Computed values

[transition-state theory on ωB97M-V//r2SCAN+rVV10] a-SiO2 with a surface OH coverage of 4.1 per nm², HfCl4 adsorbed on a full inhibitor layer of benzotriazole (bound by benzotriazole + OH* → C6H4N3* + H2O; 2.1 per nm²), less one molecule per cell,, lateral cell area: 1.45 nm² (remark: not checked against measurements; one patch of a glass that a learned potential made; the reference layer relaxed to a lower form; the slab has a lower form; with estimated vibrations): Arrhenius activation energy E_a,des for desorption of the intact molecule, T = 250 °C = 1.54 eV, log10 k_des (k_des in s⁻¹) for desorption of the intact molecule at 150 °C = -1.3, log10 k_des (k_des in s⁻¹) for desorption of the intact molecule at 250 °C = 2.2, log10 k_des (k_des in s⁻¹) for desorption of the intact molecule at 350 °C = 4.6
[transition-state theory on HSE06-D3(BJ)//r2SCAN+rVV10] amorphous Si3N4, surface groups: 4.3 NH2/nm² + 4.3 NH/nm², GeCl4 adsorbed, lateral cell area: 1.16 nm² (remark: not checked against measurements; includes a surface proton's move; one patch of a glass that a learned potential made; the slab has a lower form): Arrhenius activation energy E_a,des for desorption of the intact molecule, T = 250 °C = 1.20 eV, log10 k_des (k_des in s⁻¹) for desorption of the intact molecule at 150 °C = 2.6, log10 k_des (k_des in s⁻¹) for desorption of the intact molecule at 250 °C = 5.4, log10 k_des (k_des in s⁻¹) for desorption of the intact molecule at 350 °C = 7.2, log10 k_des (k_des in s⁻¹) for desorption of the intact molecule at 450 °C = 8.5